formula; space group; method; remark; heat of formation [eV/atom]; measured
Cd2Zn2Se3Te; Pm; DFT-r2SCAN; -; -0.7; -
ZrV4Mo3; P4/mmm; DFT-HSE06; doubtful: it includes the strain energy of another functional's geometry; 0.0; -
Ba2SrCu6Ga3; C2/m; DFT (LDA); doubtful: it includes the strain energy of another functional's geometry; -0.2; -
PVO₄; I4₁/amd, tetragonal; DFT (LDA); -; -2.4; -
VTaO₄; F222, orthorhombic; DFT-HSE06; not the ground state; -2.9; -
AuIn; P6₃/mmc, hexagonal; DFT (LDA); -; -0.3; AuIn (phase not stated): formation enthalpy = -10.8 kcal/mol (298.15 K)
Ga₂AlP₃; C222, orthorhombic; DFT-r2SCAN; -; -0.6; -
MgCdSe₂; Pmc2₁, orthorhombic; DFT-r2SCAN; -; -1.1; -
TiVNb₂N₂; Imm2, orthorhombic; DFT-PBEsol; -; -1.0; -
HfZrO₄; P4̄2₁m, tetragonal; mBEEF; doubtful: it includes the strain energy of another functional's geometry; -3.8; -
LaPd2Sn; R-3m; optB86b-vdW; -; -0.8; -
TiPtS₂Se₂; P3̄m1, trigonal; r2SCAN+D3(BJ); -; -1.0; -
Sr₄Bi₂O; I4mm, tetragonal; SevenNet-l3i5 (machine-learned potential); -; -1.5; -
Ta₄SbC₂As; P6̄m2, hexagonal; SCAN; -; -0.5; -
LaYRu₂Co₂B₄; C222, orthorhombic; DFT-PBEsol; -; -0.5; -
MgTiPtCu; F4̄3m, cubic; DFT-PBEsol; -; -0.5; -